Simulation summary

According to DFT-PBEsol, a sheet of ZrSnN2Cl2 (-1% biaxial strain in its plane) has an average nearest-neighbor distance of 2.291 Å, a vertical height h between the lowest and highest atoms of 6.479 Å, a distance from nitrogen to the closest atom in its first coordination shell of 2.072 Å and a longest N bond length in the first coordination shell of 2.333 Å.
At the DFT (r2SCAN) level, tetragonal SrAl$_{2}$HfO$_{6}$ in I$\bar{4}$2m, No. 121 (keeping the BaAl$_{2}$HfO$_{6}$ lattice) shows an average nearest-neighbor distance of 2.010 Å and a mean distance between the strontium site and the 12 closest atoms of 2.701 Å.
At the DFT-PBE level, monoclinic CuGaSSe in Cc, No. 9 (+2.4% equibiaxial strain in (100), other strain components zero) shows an average nearest-neighbor distance of 2.386 Å, a distance from selenium to the closest atom in its first coordination shell of 2.479 Å and a longest Se bond length in the first coordination shell of 2.518 Å.
At the DFT-PBEsol level, trigonal ordered HgSe$_{0.75}$Te$_{0.25}$ in P3m1, No. 156 (remark: doubtful) shows an average nearest-neighbor distance of 2.682 Å and a lattice constant c of 14.44 Å.